Compound	System	Theory	Remark	Change in surface dipole moment per simulation cell upon adsorption (positive when its positive end faces outward) [e Å]	ΔE_ZPE of adsorption [eV]	Entropy change upon adsorption within the harmonic approximation, T = 250 °C, p = 1 bar [J/(mol K)]
a-SiO2 (4.1 OH/nm²)	(ethylcyclopentadienyl)(pyrrolyl)ruthenium adsorbed, 1.45 nm² cell	r2SCAN+rVV10	one patch of a glass that a learned potential made; the slab has a lower form	0.29	0.03	-207
a-HfO2 (6.7 OH/nm²)	methylsilane adsorbed, 1.19 nm² cell	r2SCAN+rVV10	one patch of a glass that a learned potential made	0.05	0.04	-140
Cu2O(100) with 5.6 bridging OH per nm² (a model of copper's native oxide), carrying the product of O-H* + MoCl5 → O-MoCl4* + HCl	H2 adsorbed, 1.43 nm² cell	r2SCAN+rVV10	-	0.23	0.11	-98
pristine Si(100) with tilted dimers in a p(2×2) arrangement	PH3 adsorbed, 1.18 nm² cell	r2SCAN+rVV10	-	0.50	0.09	-139